Computed values

1. the reaction Al(CH3)Cl* → AlCl* + CH3* on Mo(321): harmonic transition-state theory on r²SCAN+rVV10//rev-vdW-DF2 (remark: the same calculation in rev-vdW-DF2 missed its lab check on barriers) log10 k_fwd (s⁻¹) at 200 °C 10.6, log10 k_fwd (s⁻¹) at 300 °C 10.9, log10 k_fwd (s⁻¹) at 400 °C 11.1, log10(k_rev/s⁻¹) at 300 °C, per site at unit coverages 3.5
2. scission of surface-bound Ru(CH3)(CO)2 into surface-bound Ru(CH3)(CO) and CO on Ru(0001): harmonic transition-state theory on RPBE//rev-vdW-DF2 log10 k_fwd (s⁻¹) at 200 °C 11.8, log10 k_fwd (s⁻¹) at 300 °C 12.0, log10 k_fwd (s⁻¹) at 400 °C 12.2, log10(k_rev/s⁻¹) at 300 °C, per site at unit coverages 5.6
3. decomposition of chemisorbed or physisorbed SiHF3 to surface-bound SiHF2 and F on Ni/Si-terminated NiSi(111): harmonic transition-state theory on rev-vdW-DF2 (remark: this method missed its lab check on barriers) log10 k_fwd (s⁻¹) at 200 °C 3.0, log10 k_fwd (s⁻¹) at 300 °C 4.5, log10 k_fwd (s⁻¹) at 400 °C 5.6, log10(k_rev/s⁻¹) at 300 °C, per site at unit coverages -2.6, log10 of the reaction probability per gas-surface collision at 300 °C -8.8
4. Ta(CH3O)* + NH* formation from Ta(CH3O)(NH)* on the (10-11) plane of ε-TaN with a terminating N layer: harmonic transition-state theory on r²SCAN+rVV10//rev-vdW-DF2 (remark: the same calculation in rev-vdW-DF2 missed its lab check on barriers; the saddle has no imaginary mode on a rigid slab) log10 k_fwd (s⁻¹) at 200 °C 3.6, log10 k_fwd (s⁻¹) at 300 °C 5.2, log10 k_fwd (s⁻¹) at 400 °C 6.3, log10(k_rev/s⁻¹) at 300 °C, per site at unit coverages 7.4
5. loss of one H atom from adsorbed CHCHC(CHC)CHC to the Co(0001) surface, leaving CCHC(CHC)CHC* and H*: harmonic transition-state theory on rev-vdW-DF2 (remark: this method missed its lab check on barriers) log10 k_fwd (s⁻¹) at 200 °C 8.7, log10 k_fwd (s⁻¹) at 300 °C 9.5, log10 k_fwd (s⁻¹) at 400 °C 10.1, log10(k_rev/s⁻¹) at 300 °C, per site at unit coverages 9.0
6. H transfer from adsorbed Hacac to the Cu(111) surface to form adsorbed acetylacetonate, Hacac: acetylacetone (enol), acac: acetylacetonate: harmonic transition-state theory on rev-vdW-DF2 (remark: this method missed its lab check on barriers) log10 k_fwd (s⁻¹) at 200 °C 3.5, log10 k_fwd (s⁻¹) at 300 °C 5.1, log10 k_fwd (s⁻¹) at 400 °C 6.2, log10(k_rev/s⁻¹) at 300 °C, per site at unit coverages 5.7, log10 of the reaction probability per gas-surface collision at 300 °C -6.6
7. the reaction AlCl3* → AlCl2* + Cl* on Al/Ir-terminated IrAl(110): harmonic transition-state theory on rev-vdW-DF2 (remark: this method missed its lab check on barriers; the saddle is mainly another motion than the bond's breaking) log10 k_fwd (s⁻¹) at 200 °C 10.0, log10 k_fwd (s⁻¹) at 300 °C 10.5, log10 k_fwd (s⁻¹) at 400 °C 10.8, log10(k_rev/s⁻¹) at 300 °C, per site at unit coverages 9.7, log10 of the reaction probability per gas-surface collision at 300 °C 0.0
8. AlO* dissociation to Al* and O* on the W(110) surface: harmonic transition-state theory on optB88-vdW//rev-vdW-DF2 (remark: the same calculation in rev-vdW-DF2 missed its lab check on barriers) log10 k_fwd (s⁻¹) at 200 °C 11.7, log10 k_fwd (s⁻¹) at 300 °C 11.9, log10 k_fwd (s⁻¹) at 400 °C 12.0, log10(k_rev/s⁻¹) at 300 °C, per site at unit coverages 8.8